Calculated properties

compound & space group & system & experiment & theory & remark & result \\
\hline
α-germanium(II) telluride & - & - & - & MACE-MPA-0 (machine-learned potential) & - & lowest optical phonon at the zone centre (negative if imaginary) 109.5 cm⁻¹ \\
Cd3S2Se & P3m1 & - & - & DFT-PBEsol & - & lowest optical phonon at the zone centre (negative if imaginary) 24.47 cm⁻¹ \\
InGa$_2$Sb$_3$ & #186 & - & - & DFT (LDA) & - & lowest optical phonon at the zone centre (negative if imaginary) 24.31 cm⁻¹ \\
KLiTe2 & P63/mmc & - & - & DFT-r2SCAN & - & lowest optical phonon at the zone centre (negative if imaginary) -40.65 cm⁻¹ \\
LaCu$_2$In & #225 & - & - & DFT (LDA) & - & lowest optical phonon at the zone centre (negative if imaginary) 86.10 cm⁻¹ \\
Ge$_5$C$_3$ & #156 & - & - & GFN1-xTB (tight binding) & - & lowest optical phonon at the zone centre (negative if imaginary) 47.12 cm⁻¹ \\
InAlSb2 & R3m & - & - & PET-OMat-S (machine-learned potential) & - & lowest optical phonon at the zone centre (negative if imaginary) 36.12 cm⁻¹ \\
MgLa2TiO6 & P4/mmm & - & - & SevenNet-l3i5 (machine-learned potential) & - & lowest optical phonon at the zone centre (negative if imaginary) -114.6 cm⁻¹ \\
mercury difluoride & #225 & - & - & DFT-PBE & - & lowest optical phonon at the zone centre (negative if imaginary) 165.3 cm⁻¹ \\
HfZr$_2$GeS$_8$ & #25 & - & - & MACE-MPA-0 (machine-learned potential) & doubtful: it relaxed to a cell whose proportions differ from the given one's by over 8% & lowest optical phonon at the zone centre (negative if imaginary) -63.54 cm⁻¹ \\
LiAu$_3$O$_2$ & #166 & - & - & DFT-PBEsol & - & lowest optical phonon at the zone centre (negative if imaginary) -105.8 cm⁻¹ \\
Sc$_2$In$_2$GaN$_5$ & #160 & - & - & PET-OMat-S+D3(BJ) (machine-learned potential) & - & lowest optical phonon at the zone centre (negative if imaginary) 74.91 cm⁻¹ \\
magnesium monosulfide & #186 & -2.25% biaxial strain in the (11-20) plane, other dimensions held & unstrained MgS (B1, Fm-3m): refractive index = 2.271 (at 589 nm); unstrained MgS (rock-salt, Fm-3m): electronic permittivity = 5.11 & DFT-PBEsol & - & lowest optical phonon at the zone centre (negative if imaginary) 54.01 cm⁻¹; mean electronic relative permittivity 4.164; long-wavelength refractive index (mean over directions) 2.041 \\
ZrSi5N8 & I-4 & - & - & DFT (LDA) & - & lowest optical phonon at the zone centre (negative if imaginary) 39.23 cm⁻¹; mean electronic relative permittivity 5.426; long-wavelength refractive index (mean over directions) 2.329; birefringence (extraordinary less ordinary index) 0.024 \\
Al$_4$AsSb$_3$ & #160 & - & - & SevenNet-0 (machine-learned potential) & - & lowest optical phonon at the zone centre (negative if imaginary) 42.90 cm⁻¹ \\
IrRhCo2 & P2/m & - & - & MACE-MPA-0 (machine-learned potential) & - & lowest optical phonon at the zone centre (negative if imaginary) -133.6 cm⁻¹ \\
molybdenum(IV) selenide & - & nanosheet & - & DFT-PBEsol & - & lowest optical phonon at the zone centre (negative if imaginary) 168.1 cm⁻¹ \\
BaCaSn$_2$O$_6$ & #121 & - & - & MACE-MPA-0+D3(BJ) (machine-learned potential) & - & lowest optical phonon at the zone centre (negative if imaginary) -122.9 cm⁻¹ \\
LiAgClBr & #123 & - & - & DFT-PBE & doubtful & lowest optical phonon at the zone centre (negative if imaginary) -143.5 cm⁻¹ \\
Ba$_2$ZrTiO$_6$ & #38 & +1% biaxial strain in the (100) plane & - & PET-MAD-S 1.6+D3(BJ) (machine-learned potential) & - & lowest optical phonon at the zone centre (negative if imaginary) 89.88 cm⁻¹ \\
MgZnSe2 & Cmmm & - & - & DFT-PBE & - & lowest optical phonon at the zone centre (negative if imaginary) 27.50 cm⁻¹ \\
hexagonal yttrium disilicide & - & +3% biaxial strain in the (0001) plane & - & DFT-PBE & - & lowest optical phonon at the zone centre (negative if imaginary) 150.3 cm⁻¹ \\
LuCuNI & P3m1 & - & - & PET-OMat-S+D3(BJ) (machine-learned potential) & - & lowest optical phonon at the zone centre (negative if imaginary) 57.83 cm⁻¹ \\
corundum-type gallium sesquioxide & - & - & - & DFT-PBE & - & lowest optical phonon at the zone centre (negative if imaginary) 143.4 cm⁻¹ \\